Computed values

Calculations on Fe₃Nb₂Ge (space group P6₃/mmc, hexagonal) with DFT-r2SCAN yield a bulk modulus B of 175 GPa.
Calculations on Pt₂BiTe₃ (space group P3̄m1, trigonal) with r2SCAN+rVV10 yield a bulk modulus B of 62 GPa.
Calculations on Ni₃MgSr₂Ge₄ (space group P4̄m2, tetragonal) with DFT-r2SCAN yield a bulk modulus B of 84 GPa.
With DFT-r2SCAN, we obtain for chalcopyrite AgGaS2 (space group I-42d) a bulk modulus B of 68 GPa. Experiment gives it a bulk modulus of 67 GPa (chalcopyrite).
Calculations on CuMg₂N (space group Cmcm, orthorhombic) with DFT-r2SCAN yield a bulk modulus B of 79 GPa.
Calculations on GaIrEr (space group Pnma, orthorhombic) with DFT-r2SCAN yield a bulk modulus B of 140 GPa.
With DFT-r2SCAN, we obtain for Au₅Sc (space group C2/m, monoclinic) a bulk modulus B of 136 GPa.
Calculations on BeMgSe₂ (space group Cm, monoclinic) with DFT-r2SCAN yield a bulk modulus B of 62 GPa.
With r2SCAN+rVV10, we obtain for PdSeO3 (space group C2/m) a bulk modulus B of 37 GPa.
Calculations on CuZr (space group P2₁/m, monoclinic) with DFT-r2SCAN yield a bulk modulus B of 125 GPa. In the lab, CuZr (amorphous) shows a bulk modulus of 121.5 GPa (ultrasonic velocity).
With DFT-r2SCAN, we obtain for ZnPd₆La₂ (space group P3̄m1, trigonal) a bulk modulus B of 115 GPa.
Calculations on Nb₂Sr₃Li₆O₁₁ (space group Pmma, orthorhombic) with DFT-r2SCAN yield a bulk modulus B of 101 GPa.
With DFT-r2SCAN, we obtain for B19 IrW a bulk modulus B of 359 GPa.
With DFT-r2SCAN, we obtain for Rb2LaNb2O7Cl (space group P4/mmm) a bulk modulus B of 61 GPa.
With r2SCAN+rVV10, we obtain for CeSr₂S₄ (space group Pbam, orthorhombic) a bulk modulus B of 54 GPa.
Calculations on MnIrS3 (space group R-3) with DFT-r2SCAN yield a bulk modulus B of 104 GPa.